Computed values

LAK on r²SCAN geometries predicts that an O atom (bonded to 4 In; 3.06 Å from the defect) (the higher in coupling of 2 such) at an O vacancy holding two H (charge 0; as two H on metals; the missing O was bonded to 4 In; nearest metals In at 2.1 Å, In at 2.4 Å, In at 2.7 Å, In at 2.8 Å and In at 3.5 Å) in In2O3 (amorphous) (remark: such values missed their lab check; a learned potential made the glass; includes a lasting rearrangement of the glass) has a nuclear quadrupole coupling constant C_Q of ¹⁷O of 2.39 MHz.
PBEsol on HSE06 geometries gives F on C's site next to a vacancy of Si in 4H-SiC (space group P63mc) (4H polytype, charge 0, spin 1/2, on the hexagonal site of C and the quasi-cubic site of Si, about C1 symmetry, nucleus: Si with 4 C at 1.83 to 1.90 Å, 1.83 Å from the atom with the most spin, the 2nd highest in isotropic coupling's size of 3 such) (remark: the isotropic part lacks core polarization) an A_iso(²⁹Si) of 19.2 MHz and a ²⁹Si dipolar hyperfine coupling T (A∥ = a_iso + 2T) of 0.23 MHz.
r²SCAN+rVV10//rev-vdW-DF2 predicts that SiH3SiH2 adsorbed on F-precovered Ir(111) with 13.6 F atoms per nm² (1.03 nm² cell) (remark: the same calculation in rev-vdW-DF2 missed its lab check on clean surfaces) has a formation energy relative to SiH4(g) and H2(g) of -2.52 eV.
r²SCAN+rVV10 gives Al(NMe2)3 adsorbed on α-cristobalite SiO2(101) with 4.9 single silanols per nm² (coverage 0.61 per nm², intact) (remark: at best metastable, as a reacted form is lower in r2SCAN+rVV10) a length of the shortest adsorbate-to-surface Al-O bond of 1.93 Å, a min. d(H···N), H-bond with surface O-H as the donor of 1.52 Å, a largest Δr(Al–N) upon adsorption of 0.079 Å and a largest Δr(C–N) upon adsorption of 0.025 Å.